Si(110) slab with H atoms on the remaining surface sites, band of the rock of PH2 bonded to Si (one mode per cell) at the reacting site after the step PH3(g) → PH2* + H* (at two bonded surface atoms (bare Si and bare Si)), computational cell 1.3 nm² in area | DFT-PBEsol (remark: not checked against measurements; the product may have lower forms; rough, from few k-points) | infrared intensity (per cell, summed over both in-plane directions) 78 km/mol
α-cristobalite SiO2(101) with 4.9 single silanols per nm², band of the Si-O stretch of OH bonded to Si (mixed with the bend of OH bonded to Si; motion of the slab's own bonds; 3 modes per cell) at the reacting site before the step O-H* + MoOCl4 → O-MoOCl3* + HCl, 1.6 nm² cell | DFT-PBEsol (remark: not checked against measurements; rough, from few k-points) | infrared intensity (per cell, summed over both in-plane directions) 430 km/mol